First-principles data

## crystalline Os on amorphous Al2O3
r2SCAN results
remark: a learned potential made the glass
Φm of the separated electrode: 5.287 eV
rigid work of separation: 1.378 J/m2

## film of largely disordered IrLu on Al2O3, with 2 interfacial O atoms per nm²
r2SCAN results
remark: a learned potential made the glass
Φm of the separated electrode: 3.295 eV
rigid work of separation: 4.218 J/m2